Computed values

crystal, system, theory, remark, result
bare Mo(110), "ordered monolayer of the thiol C12H26S (R-SH → RS* + ½ H2, R = dodecyl)", r2SCAN+rVV10 on rev-vdW-DF2 geometries, "not checked against measurements; a small difference, which magnifies errors", differential reaction energy per molecule from 3.58 to 4.09 molecules/nm² (negative = favorable) -3.6 eV; differential reaction energy per molecule from 4.09 to 4.77 molecules/nm² (negative = favorable) -3.5 eV
gaseous Te(SiH3)2, name: bis(silyl)tellurium, ωB97M-V//ωB97X-D3(BJ), not checked against measurements, first vertical ionization energy 8.48 eV; adiabatic ionization potential 8.18 eV; adiabatic electron affinity (EA_a) 0.25 eV; VDE of the anion 1.76 eV
low-density a-InGaZnO4 model with ρ = 5.24 g·cm⁻³, "In atom (with a share of the trapped electrons; neighbours O at 2.12, 2.20, 2.30 and 2.44 Å; nearest metal Zn at 2.60 Å; 1.69 Å from the defect) at an O vacancy (charge 0; the missing O was bonded to 1 In, 1 Ga and 1 Zn; nearest metals Zn at 1.7 Å, In at 1.7 Å, Ga at 2.8 Å, In at 3.1 Å and Ga at 3.3 Å)", r2SCAN ΔSCF, not checked against measurements; a learned potential made the glass, In 3d binding energy relative to the average for indium in the defect-free film -0.37 eV
unsupported (001) nanosheet comprising 2 cationic layers of orthorhombic Pca21-Hf0.5Zr0.5O2, "polar axis c, Hf and Zr in alternate planes, 1×2 cell, with 1 × (O²⁻ added on the positive face and O²⁻ taken off on the negative face) per 53 Å² cell, faces named by its polarization as cut", r2SCAN+rVV10, "not checked against measurements; the film left that phase as it relaxed, and what it became depends on the search", mean cation–O bond length for 2-coordinate O on the positively polarized surface 1.96 Å; average Bader charge of 2-fold coordinated O on the positive polar surface -1.21 e; mean cation–O bond length for 4-coordinate O on the positively polarized surface 2.21 Å; average Bader charge of 4-fold coordinated O on the positive polar surface -1.37 e
a free-standing (0001) film of 6 cation layers cut from wurtzite (P63mc) AlN, "2×2 cell, with 3 × (NH2⁻ added on the positive face and H⁺ added on the negative face) per 33 Å² cell", r2SCAN on r2SCAN+rVV10 geometries, not checked against measurements; sensitive to the arrangement of H, vacuum-level shift on going from the negatively to the positively polarised face 1.56 eV
amorphous HfO2 with 6.7 OH per nm², "reaction O-[C4H12NSi]* + Hf(NEtMe)4 → O-Hf(NEtMe)3* + [C4H12NSi]NEtMe (Hf(NEtMe)4 = tetrakis(ethylmethylamido)hafnium) at a full inhibitor layer of bis(dimethylamino)dimethylsilane (bound by SiMe2(NMe2)2 + H* → SiC4H12N* + C2H7N; 1.7 per nm²), 1.19 nm² cell, gas at 10 Pa", transition-state theory on r2SCAN+rVV10, "not checked against measurements; a higher saddle may lie on the way; from a constrained structure, not a true saddle; one patch of a glass that a learned potential made; other bonds change too; the true top may be higher; with estimated vibrations", "log10 of net reaction events per site per second at 150 °C, disregarding competing reactions -16.8; log10 of net reaction events per site per second at 250 °C, disregarding competing reactions -14.6; log10 of net reaction events per site per second at 350 °C, disregarding competing reactions -13.2"
clean (0001) facet of Ru, "reaction Hf(NMe2)4 → C8H23HfN4* + H* (by C-H scission; Hf(NMe2)4 = tetrakis(dimethylamido)hafnium), 10 Pa gas pressure, 1.01 nm² cell", transition-state theory on rev-vdW-DF2//r2SCAN+rVV10, this method missed its lab check on sticking probabilities; crowded by its periodic images, activation energy for reaction out of the adsorbed state from the Arrhenius equation at 250 °C 0.30 eV; log10 of the rate constant from the adsorbed state in s⁻¹ at 250 °C 10.3; log10(k_rev/s⁻¹) at 250 °C 4.6; decadic logarithm of the reaction probability per incident molecule at 250 °C 0.0
gaseous BHEt, name: ethylhydridoboron, ωB97M-V without VV10//ωB97X-D3(BJ), not checked against measurements, average static electronic dipole polarizability 6.86 Å³